Calculated properties

SnF2Br + Br⁻ channel of DEA to gaseous SnF2Br2; ωB97M-V//ωB97X-D3(BJ) (remark: not checked against measurements); thermochemical threshold energy at 0 K: -0.29 eV
gas-phase DEA channel SnCl2(CO) + e⁻ → SnCl2⁻ + CO; PBE0-D3(BJ)//ωB97X-D3(BJ) (remark: not checked against measurements); thermochemical threshold energy at 0 K: -1.40 eV
the gas-phase ion-pair formation e⁻ + RuMe(CO)2 → Ru(CO)2⁺ + CH3⁻ + e⁻; PBE0-D3(BJ)//ωB97X-D3(BJ) (remark: not checked against measurements); thermochemical threshold energy at 0 K: 9.75 eV
gas-phase dissociative electron attachment e⁻ + SiCl(NMe2) → Si(NMe2)⁻ + Cl; B2GP-PLYP-D3(BJ)//ωB97X-D3(BJ) (remark: not checked against measurements; a ground state's spin is unsure); thermochemical threshold energy at 0 K: 4.38 eV
the gas-phase dissociative electron attachment e⁻ + InOBr → InBr⁻ + O; PBE0-D3(BJ)//ωB97X-D3(BJ) (remark: not checked against measurements); thermochemical threshold energy at 0 K: 1.52 eV
gas-phase dissociative ionization e⁻ + Zr(vinyl)(OMe)3 → Zr(OMe)3⁺ + C2H3 + 2 e⁻; PBE0-D3(BJ)//ωB97X-D3(BJ) (remark: not checked against measurements); thermochemical threshold energy at 0 K: 9.19 eV
the gas-phase dissociative ionization e⁻ + CHFCl → CFCl + H⁺ + 2 e⁻; B2GP-PLYP-D3(BJ)//ωB97X-D3(BJ) (remark: not checked against measurements); thermochemical threshold energy at 0 K: 16.85 eV
e + C2F5COF → F + CF3CFCFO+ + 2e (dissociative ionization, gas phase), parent molecule: pentafluoropropionyl fluoride; r2SCAN-D4//ωB97X-D3(BJ); thermochemical threshold energy at 0 K: 14.62 eV
gas-phase ion-pair formation e⁻ + Me2CO → CH3C(O)CH2⁺ (rearranged) + H⁻ + e⁻, parent molecule: acetone; r2SCAN-D4//ωB97X-D3(BJ) (remark: not checked against measurements); thermochemical threshold energy at 0 K: 10.15 eV
gas-phase dissociative electron attachment e⁻ + Ru(allyl)I(CO)2 → Ru(allyl)(CO)2 + I⁻; r2SCAN-D4//ωB97X-D3(BJ) (remark: not checked against measurements); thermochemical threshold energy at 0 K: -0.75 eV
the gas-phase dissociative electron attachment e⁻ + MoCp2Br2 → MoCp2Br⁻ + Br; r2SCAN-D4//ωB97X-D3(BJ) (remark: not checked against measurements); thermochemical threshold energy at 0 K: 1.31 eV
reaction GeOI2(g) + e⁻ → GeI2⁺(g) + O⁻(g) + e⁻; CCSD(T)//ωB97X-D3(BJ) (remark: not checked against measurements); thermochemical threshold energy at 0 K: 11.21 eV
the gas-phase dissociative ionization e⁻ + Pd(PF3)3 → Pd(PF3)2⁺ + PF3 + 2 e⁻; r2SCAN-D4//ωB97X-D3(BJ) (remark: not checked against measurements); thermochemical threshold energy at 0 K: 9.65 eV
reaction TaCl4(NH2)(g) + e⁻ → TaCl3(NH2)⁺(g) + Cl⁻(g) + e⁻; B2GP-PLYP-D3(BJ)//ωB97X-D3(BJ) (remark: not checked against measurements); thermochemical threshold energy at 0 K: 7.12 eV
electron-induced heterolysis Y(SiH3)3 → Y(SiH3)2⁺ + SiH3⁻ in the gas phase; PBE0-D3(BJ)//ωB97X-D3(BJ) (remark: not checked against measurements; a ground state's spin is unsure); thermochemical threshold energy at 0 K: 7.26 eV
the gas-phase dissociative ionization e⁻ + Mo(OH)3 → Mo(OH)2 + OH⁺ + 2 e⁻; CCSD(T)//ωB97X-D3(BJ) (remark: not checked against measurements); thermochemical threshold energy at 0 K: 17.38 eV
gas-phase dissociative ionization e⁻ + PdCp(OH) → Pd(OH) + Cp⁺ + 2 e⁻; PBE0-D3(BJ)//ωB97X-D3(BJ) (remark: not checked against measurements; a ground state's spin is unsure); thermochemical threshold energy at 0 K: 10.51 eV
reaction TeH(SiH3)(g) + e⁻ → Te(SiH3)⁺(g) + H⁻(g) + e⁻; ωB97M-V//ωB97X-D3(BJ) (remark: not checked against measurements); thermochemical threshold energy at 0 K: 10.45 eV
e + ZnH2 → H + ZnH+ + 2e (dissociative ionization, gas phase); ωB97M-V//ωB97X-D3(BJ) (remark: not checked against measurements); thermochemical threshold energy at 0 K: 11.20 eV
HfF2⁻ + NH3⁺ ion-pair channel of gas-phase HfF2(NH3) under electron impact; r2SCAN-D4//ωB97X-D3(BJ) (remark: not checked against measurements; the spin-orbit correction may lower a closed shell slightly too much); thermochemical threshold energy at 0 K: 10.06 eV
WFCl4 + F⁻ channel of DEA to gaseous WF2Cl4; PBE0-D3(BJ)//ωB97X-D3(BJ) (remark: not checked against measurements); thermochemical threshold energy at 0 K: 0.64 eV
reaction CF3OCH3(g) + e⁻ → CH3OCF2⁺(g) + F⁻(g) + e⁻, parent molecule: methyl trifluoromethyl ether; ωB97M-V//ωB97X-D3(BJ) (remark: not checked against measurements); thermochemical threshold energy at 0 K: 9.28 eV
gas-phase dissociative electron attachment e⁻ + tBuSH → (CH3)2CSH + CH3⁻, parent molecule: tert-butanethiol; PBE0-D3(BJ)//ωB97X-D3(BJ) (remark: not checked against measurements); thermochemical threshold energy at 0 K: 3.39 eV
gas-phase dissociative electron attachment e⁻ + TiMeCl2 → TiCl2 + CH3⁻; CCSD(T)//ωB97X-D3(BJ) (remark: not checked against measurements); thermochemical threshold energy at 0 K: 2.54 eV
the gas-phase dissociative electron attachment e⁻ + BeCl → Be + Cl⁻; PBE0-D3(BJ)//ωB97X-D3(BJ) (remark: not checked against measurements); thermochemical threshold energy at 0 K: 0.63 eV
gas-phase ion-pair formation e⁻ + PCl2(OSiMe3) → PCl2⁻ + OSiMe3⁺ (rearranged) + e⁻; B2GP-PLYP-D3(BJ)//ωB97X-D3(BJ) (remark: not checked against measurements); thermochemical threshold energy at 0 K: 8.83 eV
the gas-phase ion-pair formation e⁻ + ZnMe(SiCl3) → Zn(SiCl3)⁺ + CH3⁻ + e⁻; ωB97M-V//ωB97X-D3(BJ) (remark: not checked against measurements); thermochemical threshold energy at 0 K: 10.24 eV
gas-phase dissociative ionization e⁻ + TaCl5(NCMe) → TaCl5⁺ + MeCN + 2 e⁻, NCMe: acetonitrile; r2SCAN-D4//ωB97X-D3(BJ) (remark: not checked against measurements); thermochemical threshold energy at 0 K: 10.93 eV
gas-phase dissociative ionization e⁻ + InH2(tBu) → InH(tBu)⁺ + H + 2 e⁻; PBE0-D3(BJ)//ωB97X-D3(BJ) (remark: not checked against measurements); thermochemical threshold energy at 0 K: 8.79 eV
gas-phase dissociative electron attachment e⁻ + Si(NH2)(OMe)2 → Si(NH2)(OMe) + OCH3⁻; r2SCAN-D4//ωB97X-D3(BJ) (remark: not checked against measurements); thermochemical threshold energy at 0 K: 1.45 eV
gas-phase dissociative ionization e⁻ + Ti(NEtMe)2 → Ti(NEtMe)⁺ (rearranged) + NEtMe + 2 e⁻; ωB97M-V//ωB97X-D3(BJ) (remark: not checked against measurements); thermochemical threshold energy at 0 K: 9.04 eV
the gas-phase ion-pair formation e⁻ + Mo(O)H2 → MoH2⁺ (rearranged) + O⁻ + e⁻; B2GP-PLYP-D3(BJ)//ωB97X-D3(BJ) (remark: not checked against measurements); thermochemical threshold energy at 0 K: 12.23 eV